PET-OMat-S (machine-learned potential) run on C54 titanium digermanide in Fddd, No. 70, +2% biaxial strain in the (100) plane, other dimensions held finished: energy relative to the unstrained cell = 11.52 meV/atom, mean in-plane stress, positive in tension = 5.441 GPa